Q: What does HSE give for Ca substituting for Sr (6-fold site) in Sr3SiO5 (P4/ncc) (1 in 12)?
A: The theoretical largest gap near EF is 5.536 eV and the theoretical electronic gap between occupied and empty levels is 5.536 eV.

Q: What does GGA-PBEsol give for the (010) surface of InGa3N2As2 (Cm) (3.6 Å film)?
A: The E_vac − E_VBM is 5.25 eV.

Task: estimate the GGA-PBEsol result for the (10-11) surface of Li2TeF6 (P-31m) (9.6 Å film).
Answer: mean distance to the closest neighbouring atom 1.922 Å, vertical distance between the film's topmost and bottommost nuclei 8.838 Å and shortest interatomic contact 1.809 Å

Task: estimate the GGA-PBEsol result for a neutral Cd interstitial in MgCd3SeTe3 (R3m) (32-atom cell).
Answer: theoretical electronic gap between occupied and empty levels 0.000 eV